Calculated properties

At the PET-OMat-S (machine-learned potential) level, a neutral N-on-Al antisite in YAl2N3 (space group P-3m1) (24-atom cell, from the pure elements) shows a defect formation energy of 8.64 eV.

At the PBE+D3 level, a neutral S vacancy in Li3PS2Se2 (space group P-421m) (32-atom cell, from the pure elements) (remark: doubtful: it includes the strain energy of another functional's geometry) shows a defect formation energy of 1.54 eV.

According to r2SCAN, a neutral P vacancy ($\mathrm{V_{P}}$) (site 6 of 6) in Nb1 P2 Ta1 (space group Cm) (36-atom supercell, elemental reference states) has a defect formation energy of 4.41 eV.

At the PET-OMat-S (machine-learned potential) level, a neutral Te vacancy ($\mathrm{V_{Te}}$) (next to 2 Ge and 4 Sn) in Ge1 Sn1 Te2 (space group P4/mmm) (32-atom supercell, elemental reference states) shows a defect formation energy of 1.96 eV.

According to r²SCAN+rVV10, neutral O at an interstitial site ($\mathrm{O_{i}}$) in Se1 Te1 Zn2 (space group Cm) (-1.5% biaxial (11-20) strain, 32-atom supercell, elemental reference states) (remark: doubtful: it includes the strain energy of another functional's geometry) has a defect formation energy of -0.20 eV.

According to PBE, a neutral As interstitial ($\mathrm{As_{i}}$) in wurtzite AlAs (space group P6$_3$mc) (Al-rich limit, 36-atom supercell) has a defect formation energy of 3.81 eV.

At the PBE level, a neutral W vacancy ($\mathrm{V_{W}}$) in Mo1 Se2 Te2 W1 (space group P3m1) (24-atom supercell, elemental reference states) (remark: doubtful: it includes the strain energy of another functional's geometry) shows a defect formation energy of 3.01 eV.

According to PET-OMat-S (machine-learned potential), a neutral N vacancy ($\mathrm{V_{N}}$) in Al1 In1 N2 (space group I-42d) (32-atom supercell, elemental reference states) has a defect formation energy of 2.44 eV.

At the PBE+D3(BJ) level, neutral Li at an interstitial site ($\mathrm{Li_{i}}$) in Se (space group P3$_1$21) (-1% biaxial (0001) strain, 27-atom supercell, elemental reference states) (remark: doubtful) shows a defect formation energy of -0.91 eV.

At the PET-OMat-S (machine-learned potential) level, neutral H at an interstitial site ($\mathrm{H_{i}}$) in Mo3 W1 (space group P4/mmm) (W-rich limit, 32-atom supercell) shows a defect formation energy of 0.53 eV.

At the PBE level, a neutral Ge-on-C antisite (site 2 of 2) in Si4C3Ge (space group I-42m) (32-atom cell, from the pure elements) shows a defect formation energy of 2.36 eV.

At the LDA level, a neutral Hg-on-S antisite defect ($\mathrm{Hg_{S}}$) in wurtzite HgS (S-rich limit, 36-atom supercell) shows a defect formation energy of 3.60 eV.

According to RPBE+D3, a neutral O vacancy ($\mathrm{V_{O}}$) (next to 1 Ge) in Cd1 Ge1 Li2 O4 (space group C222$_1$) (32-atom supercell, elemental reference states) (remark: doubtful: it includes the strain energy of another functional's geometry) has a defect formation energy of 3.25 eV.

At the PBEsol level, a neutral Hf vacancy ($\mathrm{V_{Hf}}$) (site 1 of 2) in Ba2 Hf3 O9 Sr1 (space group P2/m) (30-atom supercell, elemental reference states) shows a defect formation energy of 17.47 eV.

At the r2SCAN level, a neutral N vacancy (next to 3 Hf and 3 Nb) in Hf3ZrNb4N8 (space group P-6m2) (32-atom cell, from the pure elements) (remark: doubtful) shows a defect formation energy of 3.20 eV.

At the optB88-vdW level, a neutral Al-on-As antisite in Ti4AlC2As (space group P-6m2) (32-atom cell, from the pure elements) (remark: doubtful: it includes the strain energy of another functional's geometry) shows a defect formation energy of 0.84 eV.

According to MACE-MPA-0+D3(BJ) (machine-learned potential), a neutral Cl vacancy ($\mathrm{V_{Cl}}$) (site 1 of 2) in Al1 Cl3 (space group C2/m) (Al-rich chemical potentials, 32 atoms per supercell, biaxial ε$_∥$ = -1.5% in (001)) has a defect formation energy of 0.28 eV.

At the revPBE level, a neutral O vacancy ($\mathrm{V_{O}}$) (next to 3 Pd) in Mg2 O8 Pd3 (space group P6$_3$mc) (26-atom supercell, elemental reference states) (remark: doubtful: it includes the strain energy of another functional's geometry) shows a defect formation energy of 1.02 eV.

At the r2SCAN level, a neutral W-on-Ti antisite defect ($\mathrm{W_{Ti}}$) in Al4 Ti1 W1 (space group Amm2) (36-atom supercell, elemental reference states) (remark: doubtful: it includes the strain energy of another functional's geometry) shows a defect formation energy of 1.66 eV.

At the PET-OMat-S (machine-learned potential) level, a neutral Ni vacancy ($\mathrm{V_{Ni}}$) in Ni1 Si2 Ti1 (space group P4/mmm) (32-atom supercell, elemental reference states) shows a defect formation energy of 0.91 eV.

According to PET-OMAD-S (machine-learned potential), a neutral H interstitial in Si3As4 (space group P-43m) (28-atom cell, Si-rich) has a defect formation energy of 1.15 eV.

At the PBEsol level, a neutral Ta vacancy ($\mathrm{V_{Ta}}$) (site 2 of 2) in C4 Nb1 Ta2 Ti1 (space group R3m) (32-atom supercell, elemental reference states) shows a defect formation energy of 4.77 eV.

At the PBEsol level, a neutral Al vacancy ($\mathrm{V_{Al}}$) in Al1 In1 P1 Sb1 (space group R3m) (28-atom supercell, elemental reference states) (remark: doubtful) shows a defect formation energy of 2.57 eV.

At the PET-OMat-S+D3(BJ) (machine-learned potential) level, a neutral Se vacancy ($\mathrm{V_{Se}}$) (site 3 of 3) in Hf3 S5 Se3 Zr1 (space group Pm) (36-atom supercell, elemental reference states) shows a defect formation energy of 2.87 eV.